Computed values

At the PBEsol level, Mo4Sn3PbO16 (R3) shows a mean electronic relative permittivity of 4.649, a long-wavelength refractive index (mean over directions) of 2.156 and a birefringence (extraordinary less ordinary index) of 0.017.

At the r2SCAN level, AcSBr (P4/nmm) shows a mean electronic relative permittivity of 4.418, a long-wavelength refractive index (mean over directions) of 2.102 and a birefringence (extraordinary less ordinary index) of -0.087.

According to r2SCAN+D4, Au2AlGaS4 (I-4) (remark: doubtful) has a mean electronic relative permittivity of 7.617 and a long-wavelength refractive index (mean over directions) of 2.760.

According to r2SCAN+D3(BJ), ordered Mg₀.₅Zn₀.₅S (I4̄2d, no. 122) (at 3 GPa) has a mean electronic relative permittivity of 4.524, a long-wavelength refractive index (mean over directions) of 2.127 and a birefringence (extraordinary less ordinary index) of 0.015.

According to r2SCAN, ordered Sc₀.₅Al₀.₅BN₂ (Pm, no. 6) has a mean electronic relative permittivity of 5.630 and a long-wavelength refractive index (mean over directions) of 2.373.

According to PBEsol, ordered Rb₂Se₀.₅Te₀.₅ (R3̄m, no. 166) has a mean electronic relative permittivity of 3.479, a long-wavelength refractive index (mean over directions) of 1.865 and a birefringence (extraordinary less ordinary index) of 0.001.

At the PBEsol level, Cs₂NaTaTe₃Se (Cm, no. 8) shows a mean electronic relative permittivity of 5.262 and a long-wavelength refractive index (mean over directions) of 2.294.

According to EV93, ordered Mg₀.₂₅Hg₀.₇₅S (P3m1, no. 156) (remark: doubtful) has a mean electronic relative permittivity of 7.263 and a long-wavelength refractive index (mean over directions) of 2.695.

At the PBEsol level, NaLiMg2B2N4 (C222) shows a mean electronic relative permittivity of 3.148 and a long-wavelength refractive index (mean over directions) of 1.774.

According to r2SCAN+D3(BJ)-ATM, Zr₃GeO₈ (I4̄2m, no. 121) (+1% biaxial strain in the (110) plane) has a mean electronic relative permittivity of 4.784 and a long-wavelength refractive index (mean over directions) of 2.187.

At the SOGGA level, RbHgAlF₆ (P312, no. 149) shows a mean electronic relative permittivity of 2.154, a long-wavelength refractive index (mean over directions) of 1.468 and a birefringence (extraordinary less ordinary index) of -0.102.

At the AM05 level, CaAgSbO₄ (I4̄, no. 82) (remark: doubtful) shows a mean electronic relative permittivity of 3.403 and a long-wavelength refractive index (mean over directions) of 1.845.